Simulation summary

RPBE run on sodium chloride NaCl (space group Fm-3m, cubic), under uniaxial tension along [110], all other stress components relaxed (remark: not checked against measurements; in r2SCAN an instability sets in before the peak) finished: ε_eng at peak tensile stress = 25 %
LC-ωPBE-D3(BJ)/SMD//B3LYP-D4 run on cleavage of the Ti–O bond by aqueous OH⁻ in the Ti(OH)3-OTi(OH)3 cluster model of TiO2, hydrolytic pathway, 1 M etchant, 4 added explicit waters (remark: this method missed its lab check; the change with temperature is unreliable; the metal has fewer neighbors than in many solids, so may react far more easily than its film; the metal may hold too few waters; ωB97M-V's barriers on metals are below measured ones; forms with a further bridge, which can be much lower, were left out) finished: log10 of the per-bond transition state theory rate in s⁻¹ at 80 °C in 1 M etchant = 7.2
r2SCAN run on amorphous Ga-Zn oxide (Ga:Zn = 1:1), O atom (bonded to 1 Ga and 3 Zn; to 1 Ga and 2 Zn without the defect; 2.04 Å from the defect) at interstitial H (charge -1; as a hydroxyl; nearest metals Ga at 2.5 Å, Zn at 2.6 Å, Zn at 2.8 Å, Zn at 2.8 Å and Ga at 3.1 Å) (remark: such values missed their lab check; a learned potential made the glass; metals trap two of the electrons; includes a lasting rearrangement of the glass) finished: ¹⁷O C_Q = 5.82 MHz, η_Q = 0.49
HISS run on diamond cubic Si (space group Fd-3m), Ga on Si's site next to In on Si's site, net spin 1 μB at charge -1 and 0 μB at charge -2 (remark: the pair isn't bound at some charges; this method missed its lab check) finished: (-1/-2) thermodynamic transition level above the valence band edge = 1.30 eV, (-1/-2) thermodynamic transition level below the conduction band edge = 0.12 eV
ωB97X-D3(BJ) run on abstraction reaction H + Ir(Me-amd)(CO)2 → H2 + Ir(CH3NC(CH2)NCH3)(CO)2 (gas phase), Me-amd: N,N'-dimethylacetamidinate finished: d(C-H) for the reacting bond of reactant 1 = 1.10 Å, Mayer bond order (MBO) of the reactive C–H bond in the first reactant = 0.94, atomic charge of Ir in the first reactant from Hirshfeld population analysis = 0.06 e, partial charge on the reacting carbon atom of the first reactant (Hirshfeld) = -0.10 e
DD-r²SCAN run on hexagonal La2O3 (space group P-3m1), C on O's site, net spin 1 μB at charge +5 and 0 μB at charge +4, in a metastable form at charge +4 (remark: one charge is never the lowest (negative U); an unsure charge correction; the host also self-traps holes; such barriers missed their lab check, and real ones can be far lower) finished: Marcus barrier height for hole trapping at the defect with charge +4 = 0.30 eV
DD-r²SCAN run on alpha-Al2O3 (space group R-3c), interstitial Ta, net spin 0 μB at charge +3 and 1 μB at charge +2, in a metastable form at charge +2 (remark: one charge is never the lowest (negative U); it has rearranged away from the named sites) finished: ΔQ (+3/+2) = 1.39 amu^½ Å, largest atomic displacement between the +3 and +2 charge states = 0.10 Å
r²SCAN on r²SCAN+rVV10 geometries run on free-standing (011) slab of polar orthorhombic (Pca21) HfO2 with 6 cation layers, c as polar axis, positive polar surface functionalized with OH⁻ and negative one with H⁺, areal density 1 per 37 Å² each (remark: not checked against measurements; the bare film is only metastable) finished: adsorption energy ΔE_ads of H2O on the bare slab, normalized per pair of surface charges added (negative if stabilizing) = -3.320 eV
PBEsol on HSE06 geometries run on gallium phosphide GaP, Mg replacing Ga adjacent to a P monovacancy, charge -3, spin 1/2, about Cs symmetry, nucleus: P with 4 Ga at 2.36 to 2.38 Å, 6.27 Å from the atom with the most spin, mean of 2 alike (remark: the isotropic part lacks core polarization; in a test radical the isotropic part was over 25% off the all-electron value) finished: isotropic component of the phosphorus-31 hyperfine tensor = 39.6 MHz, dipolar ³¹P hyperfine coupling T (A∥ = A_iso + 2T) = 7.51 MHz
LC-ωPBE-D3(BJ)/SMD//B3LYP-D4 run on neutral aqueous hydrolysis of Si(OH)3-F at the Si–F bond, +4 explicit H2O, pure H2O, associative (remark: this method missed its lab check; the change with temperature is unreliable) finished: base-10 logarithm of the per-bond Eyring rate (s⁻¹) in neat water at 80 °C = 0.4, base-10 logarithm of the per-bond Eyring rate (s⁻¹) in neat water at 160 °C = 0.7
harmonic transition-state theory on r²SCAN+rVV10//rev-vdW-DF2 run on elementary step SiH3Cl* → SiH3* + Cl* on RuSi(110) (CsCl structure, Ru/Si termination) precovered with 7.2 Cl nm⁻², A = 0.97 nm² (remark: the same calculation in rev-vdW-DF2 missed its lab check on clean surfaces' barriers; the layer rearranges into a higher form than its reference, and a lower one may exist; the saddle has no imaginary mode on a rigid slab; the surface itself rearranges) finished: log10 of the rate constant of the forward reaction in s⁻¹ at 200 °C = 0.9, log10 of the rate constant of the forward reaction in s⁻¹ at 300 °C = 3.0, log10 of the rate constant of the forward reaction in s⁻¹ at 400 °C = 4.4
r2SCAN run on Cu (space group Fm-3m, cubic), substitutional Os impurity (remark: not checked against measurements) finished: solution energy of Os relative to bulk Os = 1.55 eV
r²SCAN+rVV10//rev-vdW-DF2 run on the reaction HCHO* → CH2* + O* on Ir(111) precovered with 3.1 acac per nm², 1.61 nm² cell, acac: acetylacetonate (remark: the same calculation in rev-vdW-DF2 missed its lab check on clean surfaces' barriers; the layer has a lower arrangement that the search missed; the barrier may be too high, as the path starts above the reactants' lowest state; the search may have missed a lower arrangement of the layer; the clean surface's cell may differ in width) finished: transition-state destabilisation relative to the clean surface, both energies referenced to the gas (positive = less stable) = 0.71 eV
RPBE run on a single W adatom on bare NiAl(110) (remark: the same calculation in r2SCAN+rVV10 missed its lab check on barriers) finished: adatom migration barrier for hopping in the most favourable direction = 0.913 eV
LAK ΔSCF on r²SCAN geometries run on amorphous phase of In-Ga-Zn-O with 1:3:2 cation stoichiometry, hydroxyl's O at an O vacancy holding two H (charge +2) (remark: a learned potential made the glass; without the cell's charged background, about 0.2 eV higher per unit of positive charge; some sites include a lasting rearrangement of the glass) finished: site-averaged O 1s CLS (8 sites, site BE minus mean O BE in the defect-free film) = 1.67 eV, E_b(O 1s, lowest of 8 sites) − E_b(O 1s, defect-free film mean) = 0.90 eV, O 1s core-level binding energy shift relative to the O average in the defect-free film (maximum over 8 sites) = 2.46 eV
PBEsol run on cluster of 5 iron atoms on a silanized, (101)-oriented α-cristobalite SiO2 substrate with 2.4 trimethylsilyloxy and 2.4 OH groups per square nanometre, most stable cluster geometry obtained, surface reaction not included (remark: the same calculation in r2SCAN+rVV10 missed its lab check; may include a change of the surface itself; an atom lies within the surface; rests on an intact structure that is metastable against reacting with the surface) finished: excess energy per atom relative to the bulk metal = 2.55 eV, per-atom atomisation energy of the adsorbed cluster into gas-phase atoms, leaving the clean slab = 3.10 eV, fragmentation energy, N → 3 + 2 atoms, both fragments adsorbed = 3.95 eV